Calculated properties

- Pu4BiPb3 (Pm-3m, #221): PBEsol (remark: not the ground state) net spin moment 2.7 μB/atom
- CrAlF6 (P4/mmm, #123), P4/mmm-type order, 33% pairs of dissimilar atoms: LDA net spin moment 0.4 μB/atom
- Ba2Co3O5 (Immm, #71): r2SCAN net spin moment 0.8 μB/atom
- Co2Se (Cmcm, #63): rev-vdW-DF2 net spin moment 0.7 μB/atom
- FePtO4 (Imm2, #44): HSE06 net spin moment 0.0 μB/atom
- OsS2Br12 (C2/m, #12): HISS net spin moment 0.1 μB/atom
- Fe2CoPd9 (P4/mmm, #123), sheared by +6.75% between the [001] and [100] axes: PBEsol net spin moment 1.0 μB/atom
- Fe3In (Fm-3m, #225): WC net spin moment 1.7 μB/atom